Simulation summary

1. GaN(10-10) with coadsorbed NH2 and H, one on each first-layer Ga and N atom, respectively, surface Ga atom (bonded to 3 N, and to N of the adsorbate; 1.8 Å below the adsorbate-free surface's top heavy atom) beside the adsorbed product of the step NH2* + N2H4 → NHNH2* + NH3, at a coverage of 1.01/nm²: r2SCAN ΔSCF on r2SCAN+rVV10 geometries (remark: its lab check passed, but had no case like this; the product may have lower forms) core-level Ga 2p3/2 binding-energy shift (relative to the substrate's own line) 0.10 eV, initial-state part of the Ga 2p3/2 shift (relative to the substrate's own line) -0.12 eV, final-state (screening) part of the Ga 2p3/2 shift (relative to the substrate's own line) 0.22 eV
2. hydroxyl-terminated bixbyite In2O3(111) with 3.4 bridging OH groups per square nanometer, Ga atom (in C2H6GaO; bonded to O and C, and to 2 O of the surface) of the adsorbed product of the step O-GaEt2* + H2O → O-GaEt(OH)* + C2H6 (earlier: GaEt3 binds at O-H and loses Et as C2H6), at a coverage of 0.56/nm²: r2SCAN ΔSCF on r2SCAN+rVV10 geometries (remark: not checked against measurements; the product may have lower forms) core-level Ga 2p3/2 binding-energy shift (relative to Ga bonded to 3 C in gaseous GaEt3) -1.30 eV, initial-state part of the Ga 2p3/2 shift (relative to Ga bonded to 3 C in gaseous GaEt3) -0.74 eV, final-state (screening) part of the Ga 2p3/2 shift (relative to Ga bonded to 3 C in gaseous GaEt3) -0.56 eV
3. pristine GaAs(110), surface Ga atom (bonded to 3 As, and to O of the adsorbate; 0.4 Å below the adsorbate-free surface's top heavy atom; one of 3 alike) beside reacted N2O (split into N2 (with no bond to the surface) and O (on Ga)), at a coverage of 0.74/nm²: HSE06 ΔSCF on r2SCAN+rVV10 geometries (remark: its lab check passed, but had no case like this; other products may be lower) core-level Ga 2p3/2 binding-energy shift (relative to the substrate's own line) 0.05 eV
4. (101)-oriented α-cristobalite SiO2 with a single-silanol surface concentration of 4.9 × 10¹⁴ cm⁻², Ga atom (in C2H6GaO3; bonded to O and C, and to 2 O of the surface) of the adsorbed product of the step O-GaMe2* + O3 → O-GaMe(OOOMe)* (earlier: GaMe3 binds at O-H and loses Me as CH4), at a coverage of 0.61/nm²: HSE06 ΔSCF on r2SCAN+rVV10 geometries (remark: not checked against measurements; the product may have lower forms) core-level Ga 2p3/2 binding-energy shift (relative to Ga bonded to 3 C in gaseous GaMe3) 0.44 eV
5. pristine copper (111) substrate, Ga atom (bonded to 3 F, and to Cu of the surface) of intact adsorbed GaF3, at a coverage of 1.14/nm²: RPBE ΔSCF on r2SCAN+rVV10 geometries (remark: not checked against measurements) core-level Ga 2p3/2 binding-energy shift (relative to Ga bonded to 3 F in gaseous GaF3, after adding the adsorbate-free surface's work function) -5.94 eV
6. bare anatase TiO2(101), Ga atom (bonded to 3 C, and to O of the surface) of intact adsorbed GaEt3, coverage 0.86 per nm²: HSE06 ΔSCF on r2SCAN+rVV10 geometries (remark: not checked against measurements) core-level Ga 2p3/2 binding-energy shift (relative to Ga bonded to 3 C in gaseous GaEt3) -1.50 eV
7. amorphous InGaZnO4 surface with OH at an areal density of 6.9 nm⁻², surface Ga atom (bonded to 3 O, and to N of the adsorbate; 1.2 Å below the adsorbate-free surface's top heavy atom) beside intact adsorbed Ga(NMe2)3, at a coverage of 0.86/nm²: r2SCAN ΔSCF on r2SCAN+rVV10 geometries (remark: its lab check passed, but had no case like this; one small patch, and a learned potential made the glass; the surface is metastable, as it has a lower form; a bond of the surface opens) core-level Ga 2p3/2 binding-energy shift (relative to the substrate's own line) 0.48 eV, initial-state part of the Ga 2p3/2 shift (relative to the substrate's own line) 0.27 eV, final-state (screening) part of the Ga 2p3/2 shift (relative to the substrate's own line) 0.21 eV
8. clean β-Ga2O3(010) slab, surface Ga atom (bonded to 5 O; 1.8 Å below the adsorbate-free surface's top heavy atom) beside reacted SiH2Cl2 (split into SiH2 (on O) and 2 × Cl (on Ga)), at a coverage of 0.73/nm²: r2SCAN ΔSCF on r2SCAN+rVV10 geometries (remark: its lab check passed, but had no case like this; the surface is metastable, as it has a lower form; other products may be lower) core-level Ga 2p3/2 binding-energy shift (relative to the substrate's own line) 0.72 eV, initial-state part of the Ga 2p3/2 shift (relative to the substrate's own line) 0.72 eV, final-state (screening) part of the Ga 2p3/2 shift (relative to the substrate's own line) 0.00 eV
9. H-covered Ge(100)-p(2×1) with all dimers doubly occupied (one H per dimer Ge), Ga atom (in C2H6Ga; bonded to 2 C, and to Ge of the surface) of the adsorbed product of the step Ge-H* + GaMe3 → Ge-GaMe2* + CH4, at a coverage of 0.78/nm²: HSE06 ΔSCF on r2SCAN+rVV10 geometries (remark: not checked against measurements; the product may have lower forms) core-level Ga 2p3/2 binding-energy shift (relative to Ga bonded to 3 C in gaseous GaMe3) -1.36 eV
10. bare Rh(111), Ga atom (in a molecule with no bond to the surface; bonded to 3 C) of intact adsorbed GaEt3, coverage 1.01 per nm²: RPBE ΔSCF on r2SCAN+rVV10 geometries (remark: not checked against measurements; at best metastable, as a reacted form is lower; a charge-transfer final state, so the main line may lie higher) core-level Ga 2p3/2 binding-energy shift (relative to Ga bonded to 3 C in gaseous GaEt3, after adding the adsorbate-free surface's work function) -0.63 eV
11. bare In0.5Ga0.5As(110), surface Ga atom (bonded to 3 As, and to 2 O of the adsorbate; 2.1 Å below the adsorbate-free surface's top heavy atom) beside reacted O3 (split into O2 (on As and Ga) and O (on As and Ga)), coverage 0.69 per nm²: r2SCAN ΔSCF on r2SCAN+rVV10 geometries (remark: its lab check passed, but had no case like this; the alloy is an ordered stand-in; other products may be lower) core-level Ga 2p3/2 binding-energy shift (relative to the substrate's own line) 0.13 eV, initial-state part of the Ga 2p3/2 shift (relative to the substrate's own line) -0.27 eV, final-state (screening) part of the Ga 2p3/2 shift (relative to the substrate's own line) 0.40 eV